Simulation summary

Compound; Space group; Method; Energy of formation [eV/atom]
Ga2NiCuZr8; P422; DFT-PBEsol; -0.35